{"compound": "Ge7Si3", "space_group": "No. 160", "system": "+4.5% uniaxial strain parallel to [0001]", "method": "PBEsol", "volume per atom [Å^3/atom]": 22.8}
{"compound": "CoNiO4", "space_group": "No. 38", "method": "LDA", "volume per atom [Å^3/atom]": 8.5}
{"compound": "Si4GeC3", "space_group": "P-43m", "method": "PBE", "remark": "doubtful", "average DOS within approximately ±0.2 eV of the Fermi level [states/eV per atom]": 0.121}
{"compound": "Al2AsSb", "space_group": "P-4m2", "system": "P-4m2 order", "method": "HSE06", "calculated E_gap [eV]": 1.39}
{"compound": "GeSiO4", "space_group": "No. 113", "system": "(001)-plane biaxial strain: +2.4%, cell clamped out of plane", "method": "rigid-ion Morse (force field)", "strain energy per atom [meV per atom]": 17.16, "mean in-plane stress σ_∥ (positive = tensile) [GPa]": 11.87}
{"compound": "In3AlN4", "space_group": "No. 6", "method": "PBEsol", "hole effective mass (harmonic mean over directions) [m_e]": 0.170, "Voigt–Reuss–Hill shear modulus [GPa]": 64.63, "Young's modulus E in the Hill approximation [GPa]": 169.4, "ν (Hill average)": 0.310, "Vickers hardness predicted by an empirical model [GPa]": 9.760}
{"compound": "Sc2MnGeTe5", "space_group": "No. 156", "method": "rev-vdW-DF2", "lattice parameter along the a axis [angstrom]": 4.120, "c [angstrom]": 16.95, "density ρ [g/cc]": 5.700, "average nearest-neighbor distance [angstrom]": 2.881}
{"compound": "Ru9Pt", "space_group": "No. 187", "system": "pressure: 3 GPa", "method": "r2SCAN", "volume per atom [Å^3/atom]": 13.6}